{"compound": "MgBe₂P₂", "space_group": "P3̄m1, #164", "method": "r²SCAN+rVV10", "formation energy [eV per atom]": -0.58}
{"compound": "GaAlSiO₄", "space_group": "P6₃, #173", "method": "r²SCAN", "computed smallest valence-to-conduction band separation at the same k-point [eV]": 4.28}
{"compound": "Ti₂BS", "space_group": "P6₃/mmc, #194", "system": "spin-orbit: if heavy", "method": "r²SCAN", "300 K resistivity of 8-nm-wide square nanowires from r2SCAN, corrected for spin-orbit interaction where applicable [μΩ cm]": 28.7}
{"compound": "Ba₂GeSb₂P₂", "space_group": "I2₁2₁2₁, #24", "method": "r²SCANh", "formation energy [eV per atom]": -0.74}